Calculated properties

crystal  space group  system  method  result  measured
PdAu2F5  No. 12  uniaxial strain ∥ [100]: +2%  r²SCAN+D3(BJ)  unit-cell edge length a 6.720 angstrom; lattice parameter c 4.184 angstrom; crystallographic density Dx 8.077 g/cm³; average nearest-neighbor distance ⟨dNN⟩ 2.047 angstrom; ⟨ε⊥⟩ -0.753 %  -
W2Si  No. 162  -  r2SCAN meta-GGA  unit-cell edge length a 5.840 angstrom; lattice parameter c 5.393 angstrom; crystallographic density Dx 12.38 g/cm³; average nearest-neighbor distance ⟨dNN⟩ 2.437 angstrom; smallest first-neighbour distance of tungsten 2.419 angstrom; maximum first-shell W–neighbour separation r_max 2.474 angstrom  -
Ni7LiCu4  No. 25  -  DFT (PBEsol)  unit-cell edge length a 2.461 angstrom; b 7.431 angstrom; lattice parameter c 7.014 angstrom; crystallographic density Dx 8.701 g/cm³; average nearest-neighbor distance ⟨dNN⟩ 2.435 angstrom  -
rhodochrosite (MnCO3)  R-3c  -1% uniaxial strain along [0001]  r2SCAN meta-GGA  unit-cell edge length a 4.787 angstrom; lattice parameter c 15.36 angstrom; crystallographic density Dx 3.758 g/cm³; average nearest-neighbor distance ⟨dNN⟩ 1.470 angstrom; smallest first-neighbour distance of oxygen 1.291 angstrom; maximum first-shell O–neighbour separation r_max 1.291 angstrom  unstrained MnCO3 (rhodochrosite, R-3c): a = 4.74 Å, density 3.7 g/cm³ (at STP)
Mg4ZnSe5  No. 160  -  DFT (PBEsol)  unit-cell edge length a 4.150 angstrom; lattice parameter c 51.03 angstrom; crystallographic density Dx 3.649 g/cm³; average nearest-neighbor distance ⟨dNN⟩ 2.528 angstrom  -
Ir4Pt6Ni2CuAu3  No. 1  3 GPa  r2SCAN meta-GGA  unit-cell edge length a 4.720 angstrom; b 5.471 angstrom; lattice parameter c 9.901 angstrom; crystallographic density Dx 19.41 g/cm³; average nearest-neighbor distance ⟨dNN⟩ 2.632 angstrom; smallest first-neighbour distance of platinum 2.616 angstrom  -
NpSi2  C2/c  +4.5% biaxial strain in the (001) plane  DFT (PBEsol)  unit-cell edge length a 5.734 angstrom; b 5.728 angstrom; lattice parameter c 7.345 angstrom; crystallographic density Dx 8.738 g/cm³; average nearest-neighbor distance ⟨dNN⟩ 2.535 angstrom; smallest first-neighbour distance of neptunium 3.019 angstrom  unstrained NpSi2 (tetragonal, C_c (ThSi2 type), I41/amd): density 9.03 g/cm³ (calculated from lattice constants, X-ray)
AgZnNbO4  No. 5  I-4 atomic arrangement  DFT (PBEsol)  unit-cell edge length a 7.210 angstrom; b 8.668 angstrom; lattice parameter c 5.097 angstrom; crystallographic density Dx 4.866 g/cm³; average nearest-neighbor distance ⟨dNN⟩ 1.933 angstrom  -
MgTi2B6  No. 191  -  r2SCAN meta-GGA  unit-cell edge length a 5.276 angstrom; lattice parameter c 3.282 angstrom; crystallographic density Dx 3.881 g/cm³; average nearest-neighbor distance ⟨dNN⟩ 1.956 angstrom  -
In8As7Sb  No. 115  biaxial ε∥ = +1.2%, (001) plane  r2SCAN meta-GGA  unit-cell edge length a 8.834 angstrom; lattice parameter c 6.070 angstrom; crystallographic density Dx 5.486 g/cm³; average nearest-neighbor distance ⟨dNN⟩ 2.664 angstrom; smallest first-neighbour distance of arsenic 2.651 angstrom; maximum first-shell As–neighbour separation r_max 2.681 angstrom  -
YScIn2N4  No. 160  biaxial ε∥ = +2%, (0001) plane  r2SCAN meta-GGA  unit-cell edge length a 3.396 angstrom; lattice parameter c 63.60 angstrom; crystallographic density Dx 6.580 g/cm³; average nearest-neighbor distance ⟨dNN⟩ 2.347 angstrom; smallest first-neighbour distance of scandium 2.296 angstrom; maximum first-shell Sc–neighbour separation r_max 2.352 angstrom  -
Mn2Fe3Al4  P-3m1  at 12 GPa  r2SCAN meta-GGA  unit-cell edge length a 4.071 angstrom; lattice parameter c 7.500 angstrom; crystallographic density Dx 5.945 g/cm³; average nearest-neighbor distance ⟨dNN⟩ 2.450 angstrom  -